Computed values

rVV10 gives tetragonal TlCdF$_2$Cl in P4mm, tetragonal an elastic stiffness constant C$_{13}$ of 33.71 GPa, an elastic stiffness constant C$_{33}$ of 38.08 GPa, an elastic stiffness constant C$_{44}$ of 5.87 GPa and a Poisson's ratio from the Hill-averaged bulk and shear moduli of 0.375.
DFT-PBEsol predicts that TiMo2 in P-3m1 has an elastic stiffness constant C$_{13}$ of 179.9 GPa, an elastic stiffness constant C$_{33}$ of 281.1 GPa, an elastic stiffness constant C$_{44}$ of 86.84 GPa, a Poisson's ratio from the Hill-averaged bulk and shear moduli of 0.348, a polycrystalline P-wave velocity of 6.030 km s⁻¹ and a S-wave velocity of the polycrystalline material of 2.913 km s⁻¹.
DFT-PBEsol predicts that rhombohedral Sc$_4$Al$_3$N$_7$ in R3m, rhombohedral has an elastic stiffness constant C$_{13}$ of 93.94 GPa, an elastic stiffness constant C$_{33}$ of 507.6 GPa, an elastic stiffness constant C$_{44}$ of 152.7 GPa and a Poisson's ratio from the Hill-averaged bulk and shear moduli of 0.213.
DFT-PBEsol predicts that Au2AgIn in I-4m2 has an elastic stiffness constant C$_{13}$ of 111.2 GPa, an elastic stiffness constant C$_{33}$ of 150.0 GPa, an elastic stiffness constant C$_{44}$ of 33.86 GPa, a Poisson's ratio from the Hill-averaged bulk and shear moduli of 0.403, a polycrystalline P-wave velocity of 3.374 km s⁻¹ and a S-wave velocity of the polycrystalline material of 1.359 km s⁻¹.
DFT-PBEsol predicts that trigonal Rh$_5$Co in P$\bar{3}$m1, trigonal has an elastic stiffness constant C$_{13}$ of 142.4 GPa, an elastic stiffness constant C$_{33}$ of 539.0 GPa, an elastic stiffness constant C$_{44}$ of 141.2 GPa, a maximum site-projected spin moment of 1.719 μ_B, a Poisson's ratio from the Hill-averaged bulk and shear moduli of 0.257 and a polycrystalline P-wave velocity of 6.400 km s⁻¹.
DFT-PBEsol gives Fe3Co in P4/nmm an elastic stiffness constant C$_{13}$ of 158.7 GPa, an elastic stiffness constant C$_{33}$ of 282.8 GPa, an elastic stiffness constant C$_{44}$ of 131.1 GPa, a maximum site-projected spin moment of 2.622 μ_B, a Poisson's ratio from the Hill-averaged bulk and shear moduli of 0.291 and a polycrystalline P-wave velocity of 6.285 km s⁻¹.
DFT-PBEsol predicts that trigonal Sr$_3$As$_2$ (strontium arsenide) in P$\bar{3}$m1, trigonal has an elastic stiffness constant C$_{13}$ of 29.60 GPa, an elastic stiffness constant C$_{33}$ of 34.95 GPa, an elastic stiffness constant C$_{44}$ of 28.86 GPa, a Poisson's ratio from the Hill-averaged bulk and shear moduli of 0.292, a polycrystalline P-wave velocity of 3.721 km s⁻¹ and a S-wave velocity of the polycrystalline material of 2.018 km s⁻¹.
DFT-PBEsol predicts that tetragonal Fe$_4$GaAl$_5$ in P4/mmm, tetragonal has an elastic stiffness constant C$_{13}$ of 118.2 GPa, an elastic stiffness constant C$_{33}$ of 169.4 GPa, an elastic stiffness constant C$_{44}$ of 119.2 GPa, a maximum site-projected spin moment of 0.677 μ_B, a Poisson's ratio from the Hill-averaged bulk and shear moduli of 0.260 and a polycrystalline P-wave velocity of 6.768 km s⁻¹.
DFT-PBEsol gives Pt5NiCu4 in P4/mmm an elastic stiffness constant C$_{13}$ of 201.1 GPa, an elastic stiffness constant C$_{33}$ of 255.7 GPa, an elastic stiffness constant C$_{44}$ of 105.6 GPa, a maximum site-projected spin moment of 0.812 μ_B, a Poisson's ratio from the Hill-averaged bulk and shear moduli of 0.352 and a polycrystalline P-wave velocity of 4.526 km s⁻¹.
DFT-PBEsol gives rhombohedral TiCo$_2$Al$_2$ in R3m, rhombohedral an elastic stiffness constant C$_{13}$ of 103.1 GPa, an elastic stiffness constant C$_{33}$ of 299.8 GPa, an elastic stiffness constant C$_{44}$ of 39.23 GPa, a maximum site-projected spin moment of 0.714 μ_B, a Poisson's ratio from the Hill-averaged bulk and shear moduli of 0.377 and a polycrystalline P-wave velocity of 5.856 km s⁻¹.
DFT-PBEsol gives tetragonal VMn$_5$Ga$_4$ in P4/mmm, tetragonal an elastic stiffness constant C$_{13}$ of 130.1 GPa, an elastic stiffness constant C$_{33}$ of 133.7 GPa, an elastic stiffness constant C$_{44}$ of 98.39 GPa, a maximum site-projected spin moment of 2.381 μ_B, a Poisson's ratio from the Hill-averaged bulk and shear moduli of 0.309 and a polycrystalline P-wave velocity of 5.331 km s⁻¹.
DFT-PBEsol predicts that tetragonal Ca$_2$LaY in P4mm, tetragonal has an elastic stiffness constant C$_{13}$ of 20.16 GPa, an elastic stiffness constant C$_{33}$ of 34.87 GPa, an elastic stiffness constant C$_{44}$ of 19.19 GPa, a Poisson's ratio from the Hill-averaged bulk and shear moduli of 0.267, a polycrystalline P-wave velocity of 3.496 km s⁻¹ and a S-wave velocity of the polycrystalline material of 1.970 km s⁻¹.
DFT-PBEsol predicts that tetragonal Mg$_2$CdHgSe$_4$ in I$\bar{4}$2m, tetragonal has an elastic stiffness constant C$_{13}$ of 43.26 GPa, an elastic stiffness constant C$_{33}$ of 57.44 GPa, an elastic stiffness constant C$_{44}$ of 21.25 GPa and a Poisson's ratio from the Hill-averaged bulk and shear moduli of 0.364.
DFT-r2SCAN predicts that SrTe3 in P-421m has an elastic stiffness constant C$_{13}$ of 13.58 GPa, an elastic stiffness constant C$_{33}$ of 55.81 GPa, an elastic stiffness constant C$_{44}$ of 16.04 GPa, a Poisson's ratio from the Hill-averaged bulk and shear moduli of 0.253, a polycrystalline P-wave velocity of 3.039 km s⁻¹ and a S-wave velocity of the polycrystalline material of 1.748 km s⁻¹.
DFT-PBEsol gives rhombohedral Fe$_2$Co$_2$Ge in R$\bar{3}$m, rhombohedral an elastic stiffness constant C$_{13}$ of 108.8 GPa, an elastic stiffness constant C$_{33}$ of 384.8 GPa, an elastic stiffness constant C$_{44}$ of 81.52 GPa, a maximum site-projected spin moment of 2.453 μ_B, a Poisson's ratio from the Hill-averaged bulk and shear moduli of 0.309 and a polycrystalline P-wave velocity of 6.048 km s⁻¹.
DFT-PBEsol predicts that tetragonal IrNiCu$_2$ in P4mm, tetragonal has an elastic stiffness constant C$_{13}$ of 187.9 GPa, an elastic stiffness constant C$_{33}$ of 244.3 GPa, an elastic stiffness constant C$_{44}$ of 129.8 GPa, a Poisson's ratio from the Hill-averaged bulk and shear moduli of 0.321, a polycrystalline P-wave velocity of 5.100 km s⁻¹ and a S-wave velocity of the polycrystalline material of 2.621 km s⁻¹.
DFT (LDA) predicts that rhombohedral KInCl$_3$ in R3, rhombohedral has an elastic stiffness constant C$_{13}$ of 20.39 GPa, an elastic stiffness constant C$_{33}$ of 18.97 GPa, an elastic stiffness constant C$_{44}$ of 9.18 GPa and a Poisson's ratio from the Hill-averaged bulk and shear moduli of 0.382.
DFT-PBEsol gives rhombohedral In$_3$Ga$_2$AlN$_6$ in R3, rhombohedral an elastic stiffness constant C$_{13}$ of 94.69 GPa, an elastic stiffness constant C$_{33}$ of 316.1 GPa, an elastic stiffness constant C$_{44}$ of 60.56 GPa, a Poisson's ratio from the Hill-averaged bulk and shear moduli of 0.300 and a H$_V$ (empirical estimate) of 10.94 GPa.
DFT-PBEsol gives rhombohedral LiLuTe$_2$ in R$\bar{3}$m, rhombohedral an elastic stiffness constant C$_{13}$ of 20.04 GPa, an elastic stiffness constant C$_{33}$ of 58.76 GPa, an elastic stiffness constant C$_{44}$ of 20.66 GPa, a Poisson's ratio from the Hill-averaged bulk and shear moduli of 0.234, a polycrystalline P-wave velocity of 3.179 km s⁻¹ and a S-wave velocity of the polycrystalline material of 1.873 km s⁻¹.
DFT-PBEsol gives Pb₂AcNaS₄ in I4/mmm, No. 139 an elastic stiffness constant C$_{13}$ of 18.05 GPa, an elastic stiffness constant C$_{33}$ of 105.2 GPa, an elastic stiffness constant C$_{44}$ of 15.48 GPa, a Poisson's ratio from the Hill-averaged bulk and shear moduli of 0.283, a polycrystalline P-wave velocity of 3.790 km s⁻¹ and a S-wave velocity of the polycrystalline material of 2.085 km s⁻¹.
DFT-PBEsol gives Mn₂YSi in R3m, No. 160 an elastic stiffness constant C$_{13}$ of 80.42 GPa, an elastic stiffness constant C$_{33}$ of 187.8 GPa, an elastic stiffness constant C$_{44}$ of 56.71 GPa, a Poisson's ratio from the Hill-averaged bulk and shear moduli of 0.284, a polycrystalline P-wave velocity of 6.169 km s⁻¹ and a S-wave velocity of the polycrystalline material of 3.390 km s⁻¹.
DFT-HSE06 predicts that tetragonal ScFe$_2$Pt$_9$ in P4/mmm, tetragonal (remark: not the ground state) has an elastic stiffness constant C$_{13}$ of 187.4 GPa, an elastic stiffness constant C$_{33}$ of 340.8 GPa, an elastic stiffness constant C$_{44}$ of 143.0 GPa, a maximum site-projected spin moment of 3.872 μ_B and a Poisson's ratio from the Hill-averaged bulk and shear moduli of 0.300.
DFT-r2SCAN predicts that tetragonal Ta$_5$Mn$_4$Fe in P4/mmm, tetragonal has an elastic stiffness constant C$_{13}$ of 139.9 GPa, an elastic stiffness constant C$_{33}$ of 448.5 GPa, an elastic stiffness constant C$_{44}$ of 95.60 GPa, a maximum site-projected spin moment of 1.370 μ_B, a Poisson's ratio from the Hill-averaged bulk and shear moduli of 0.294 and a polycrystalline P-wave velocity of 5.384 km s⁻¹.
DFT-PBEsol predicts that tetragonal SrLa$_2$S$_2$F$_4$ in I4/mmm, tetragonal has an elastic stiffness constant C$_{13}$ of 65.73 GPa, an elastic stiffness constant C$_{33}$ of 141.2 GPa, an elastic stiffness constant C$_{44}$ of 47.42 GPa, a Poisson's ratio from the Hill-averaged bulk and shear moduli of 0.284, a polycrystalline P-wave velocity of 5.406 km s⁻¹ and a S-wave velocity of the polycrystalline material of 2.970 km s⁻¹.
DFT-PBEsol gives tetragonal FeCoPd$_4$ in P4/mmm, tetragonal an elastic stiffness constant C$_{13}$ of 167.5 GPa, an elastic stiffness constant C$_{33}$ of 274.9 GPa, an elastic stiffness constant C$_{44}$ of 111.9 GPa, a maximum site-projected spin moment of 2.987 μ_B, a Poisson's ratio from the Hill-averaged bulk and shear moduli of 0.316 and a polycrystalline P-wave velocity of 5.330 km s⁻¹.
DFT-PBEsol predicts that tetragonal Fe$_6$CoNi$_3$ in P4mm, tetragonal has an elastic stiffness constant C$_{13}$ of 158.8 GPa, an elastic stiffness constant C$_{33}$ of 313.1 GPa, an elastic stiffness constant C$_{44}$ of 107.8 GPa, a maximum site-projected spin moment of 2.528 μ_B and a Poisson's ratio from the Hill-averaged bulk and shear moduli of 0.346.
DFT-PBEsol gives tetragonal SrAc$_2$S$_2$H$_4$ in I4/mmm, tetragonal an elastic stiffness constant C$_{13}$ of 36.10 GPa, an elastic stiffness constant C$_{33}$ of 75.60 GPa, an elastic stiffness constant C$_{44}$ of 38.90 GPa, a Poisson's ratio from the Hill-averaged bulk and shear moduli of 0.233, a polycrystalline P-wave velocity of 4.337 km s⁻¹ and a S-wave velocity of the polycrystalline material of 2.560 km s⁻¹.
DFT-PBEsol predicts that trigonal LiMnIrO$_6$ in P312, trigonal (remark: doubtful) has an elastic stiffness constant C$_{13}$ of 19.52 GPa, an elastic stiffness constant C$_{33}$ of 60.83 GPa, an elastic stiffness constant C$_{44}$ of 22.71 GPa, a maximum site-projected spin moment of 1.967 μ_B, a Poisson's ratio from the Hill-averaged bulk and shear moduli of 0.264 and a polycrystalline P-wave velocity of 4.395 km s⁻¹.
DFT-PBEsol gives rhombohedral InAl$_3$P$_3$Sb in R3m, rhombohedral an elastic stiffness constant C$_{13}$ of 38.71 GPa, an elastic stiffness constant C$_{33}$ of 138.0 GPa, an elastic stiffness constant C$_{44}$ of 31.75 GPa, a Poisson's ratio from the Hill-averaged bulk and shear moduli of 0.279, a H$_V$ (empirical estimate) of 5.534 GPa and a polycrystalline P-wave velocity of 5.758 km s⁻¹.
DFT-PBEsol gives tetragonal Zr$_2$ZnAl in I4/mmm, tetragonal an elastic stiffness constant C$_{13}$ of 92.74 GPa, an elastic stiffness constant C$_{33}$ of 152.7 GPa, an elastic stiffness constant C$_{44}$ of 94.95 GPa, a Poisson's ratio from the Hill-averaged bulk and shear moduli of 0.320, a polycrystalline P-wave velocity of 5.210 km s⁻¹ and a S-wave velocity of the polycrystalline material of 2.679 km s⁻¹.
DFT-PBEsol gives tetragonal CrMn$_2$Al in P4/mmm, tetragonal an elastic stiffness constant C$_{13}$ of 156.8 GPa, an elastic stiffness constant C$_{33}$ of 331.2 GPa, an elastic stiffness constant C$_{44}$ of 114.9 GPa, a maximum site-projected spin moment of 0.666 μ_B and a Poisson's ratio from the Hill-averaged bulk and shear moduli of 0.276.
DFT-PBEsol predicts that Rb2NaRhCl6 in P-3m1 has an elastic stiffness constant C$_{13}$ of 2.37 GPa, an elastic stiffness constant C$_{33}$ of 21.08 GPa, an elastic stiffness constant C$_{44}$ of 3.83 GPa, a Poisson's ratio from the Hill-averaged bulk and shear moduli of 0.245, a polycrystalline P-wave velocity of 2.563 km s⁻¹ and a S-wave velocity of the polycrystalline material of 1.490 km s⁻¹.